With r2SCAN, we obtain for one cation vacancy plus one anion vacancy in rocksalt lithium iodide a formation energy (far apart and fully charged) of 0.98 eV.